## NiAl/Si(001) contact
r²SCAN results
interfacial energy: 1.10 J/m2

## Pb/InP(001) contact
r²SCAN results
interfacial energy: 0.532 J/m2

## HfC/BP(110) contact
r²SCAN results
interfacial energy: 1.15 J/m2

## Sn on AlP(001)
r²SCAN results
interfacial energy: 0.676 J/m2

## Sb/InGaP₂(110) contact
r²SCAN results
interfacial energy: 0.591 J/m2

## YAs on SiGe(001)
r²SCAN results
interfacial energy: 1.02 J/m2

## Lu5Si3 on Ge(111)
r²SCAN results
interfacial energy: -0.0317 J/m2

## CoSi₂/ZnSe(001) contact
r²SCAN results
interfacial energy: 1.56 J/m2

## HfSi/InAlAs₂(001) contact
r²SCAN results
interfacial energy: 0.682 J/m2

## PtGe₂/Ge(001) contact
r²SCAN results
interfacial energy: 0.911 J/m2

## MnSi/Si(111) contact
r²SCAN results
interfacial energy: 1.18 J/m2

## Au/InAlAs₂(110) contact
r²SCAN results
interfacial energy: 0.486 J/m2

## NiSi₂/Si(110) contact, with Al segregated at the interface
r²SCAN results
interfacial energy: 0.610 J/m2

## Ca/GaAs(001) contact
r²SCAN results
interfacial energy: -3.76 J/m2

## HfGe₂/Ge(111) contact
r²SCAN results
interfacial energy: 1.02 J/m2

## Be/GaP(001) contact
r²SCAN results
interfacial energy: 1.60 J/m2